Calculated properties

Compound & Symmetry & Theory & Net moment [μB per atom] \\
\hline
cubic LiPtZnAl & F-43m & r2SCAN meta-GGA & 0.00 \\